Calculated properties

hybrid DFT (HSE06) run on ordered Zr0.5Ti0.5S2 in Imma, no. 74 (remark: doubtful: the cell and its end members may not have kept one structure) finished: energy of mixing from TiS2 and ZrS2 in the Fd-3m structure = 12.70 meV/atom